First-principles data

## Σ5(210) CSL boundary in Ir decorated with O at interstice no. 1
r²SCAN results
mean segregation energy ΔE_seg per point defect: -1.54 eV
grain boundary energy (GBE): 0.13 J/m^2
excess volume per unit area: 0.749 Å
specific resistance AR: 0.672 fΩ m²

## O2 on Rh(111) at -2% strain, with oxygen at 1/2 ML
BEEF-vdW (Quantum ESPRESSO, k points: 12) results
O₂ dissociation barrier height: 0.47 eV
dissociative adsorption energy of O₂: -0.76 eV
Φ before O₂ adsorption: 6.60 eV

## oxygen on a monolayer of Pt on Ir(111), after 1000 L of O2 at 450 K
kinetic Monte Carlo on BEEF-vdW (VASP) results
O coverage: 0.00 ML

## carbon-decorated Σ11(113) boundary in copper (interstitial site no. 1, supercell of 3 base cells)
r²SCAN results
mean segregation energy ΔE_seg per point defect: -0.74 eV
grain boundary energy (GBE): -0.0200 J/m^2
excess volume per unit area: 0.234 Å
specific resistance AR: 0.445 fΩ m²

## a Σ17(410) grain boundary in Cu
PET-MAD (a learned potential) results
grain boundary energy (GBE): 0.957 J/m^2
excess volume per unit area: 0.257 Å

## a (10-11) grain boundary in Ru with S in hole 1 and O in hole 3
r²SCAN results
excess volume per unit area: 1.64 Å
specific resistance AR: 1.557 fΩ m²

## Si-site P at the junction of amorphous Co₀.₅₀Si₀.₅₀ with Si (sample no. 2, layer 1, site no. 1, local environment: 1 Co, 3 Si)
HSE06 with spin–orbit coupling results
segregation energy relative to the bulk: -1.09 eV
electron injection barrier shift: -0.250 eV

## O→O hop of Ge across Si⁴⁺ at the (001) Si/SiO₂ interface (model A, site 19, θ(Si–O–Si) = 144°, 155°)
HSE06 (VASP, on relaxed structures, arrangements: 3, spin orbit: False) results
reaction energy of the hop: 1.24 eV

## oxygen adlayer on a Co(0001) slab at -3% strain with the second metal layer replaced by Ni
the mean of r²SCAN and BEEF-vdW results
oxygen adsorption energy (θ = 1/4 ML): -2.51 eV
incremental adsorption energy of O from 1/4 to 1/2 ML coverage: -1.41 eV
adsorption energy of oxygen on increasing the coverage from 1/2 to 1 ML: -0.52 eV
energy to exchange the top two layers with adsorbed oxygen: 0.14 eV atom⁻¹

## W Σ19(116) GB with Cl_W at the loose site
r²SCAN (our DFT code, on a learned potential's structure, mesh ang: 24, spin orbit: True) results
mean segregation energy ΔE_seg per point defect: -3.32 eV

## Σ11(113) grain boundary in rhodium with hydrogen occupying interstitial position 1
r²SCAN (VASP, on a learned potential's structure, cutoff ev: 450, mesh ang: 32, semicore: True) results
mean segregation energy ΔE_seg per point defect: -0.18 eV
grain boundary energy (GBE): 0.24 J/m^2

## Ru grain boundary on (11-21) with interstitial hole 1 occupied by C
r²SCAN results
mean segregation energy ΔE_seg per point defect: -0.621 eV
grain boundary energy (GBE): 0.545 J/m^2
excess volume per unit area: 0.347 Å
specific resistance AR: 0.659 fΩ m²

## B-on-Si defect in atomic layer 3 (site 4, next to 4 Si atoms) of the Si/amorphous Ti₀.₃₃Si₀.₆₇ junction, sample 4
r²SCAN results
volume increase due to the dopant: -9.07 Å^3
post-dopant-removal residual energy: 0.0023 eV
magnitude of the irreversible volume change left after dopant removal: 0.22 Å^3

## chemisorbed oxygen on Ni(111)
RPA (GPAW) results
oxygen adsorption energy (θ = 1/4 ML): -1.78 eV
incremental adsorption energy of O from 1/4 to 1/2 ML coverage: -0.89 eV

## Ru grain boundary on (10-11) with interstitial hole 2 occupied by O
r²SCAN (our DFT code, on a learned potential's structure, cutoff ev: 700, mesh ang: 32) results
mean segregation energy ΔE_seg per point defect: -1.42 eV
grain boundary energy (GBE): -1.12 J/m^2

## loss of CH₂CHF from F₃Si–CH₂CHF₂
ωB97M-V (PySCF) results
E_act: 1.260 eV
energy of products relative to reactants: -0.406 eV

## Si⁰–Si³⁺–O diffusion step of silicon at the interface between (110)-oriented silicon and SiO₂ (structural model G, entry 28, 2.37 Å Si–Si separation, 144° Si–O–Si angle) under a strain of -3.0%
HSE06 results
ΔEf referenced to the same atom in the Si crystal: 3.48 eV
reaction energy of the hop: 0.940 eV
migration barrier: 1.94 eV

## oxygen adlayer on an Ir(111) slab at -3% strain with the second metal layer replaced by Rh
r²SCAN (VASP, cutoff ev: 700, free layers: 2, k points: 12, layers: 4) results
oxygen adsorption energy (θ = 1/4 ML): -1.51 eV

## As-on-Si defect in atomic layer 4 (site 1, next to 4 Si atoms) of the Si/amorphous Ti₀.₅₀Si₀.₅₀ junction, sample 3
r²SCAN (our DFT code, on VASP's structure) results
segregation energy relative to the bulk: -0.05 eV
electron injection barrier shift: -0.287 eV

## loss of C₂H₄ from F₃Si–CH₂CH₂F
CCSD(T) (PySCF, jul-cc-pV(D+d)Z) results
E_act: 1.197 eV

## F hopping along Si³⁺-O-Si³⁺ at a Si(111)/SiO2 interface, model C (across 22: Si-O-Si 136°) at -2.4% strain with charge -1
PET-MAD (a learned potential) results
E_form vs. the atom in crystalline Si and a host of equal charge: -1.50 eV

## O_ads on Os/Ru(0001) capped with one monolayer of Rh (strain = +3%)
BEEF-vdW (Quantum ESPRESSO) results
oxygen adsorption energy (θ = 1/4 ML): -1.82 eV
Δφ(θ = 1/4 ML): 0.61 eV

## a Σ5(310) grain boundary in Mo with its tight atom taken out
PET-MAD (a learned potential) results
mean segregation energy ΔE_seg per point defect: -2.62 eV
grain boundary energy (GBE): 1.67 J/m^2
excess volume per unit area: 0.215 Å

## oxygen on Ti(0001), after 3 L of O2 at 350 K
the mean of r²SCAN and BEEF-vdW results
Ead of the most recently adsorbed O atoms: -5.83 eV
average O adsorption energy: -6.03 eV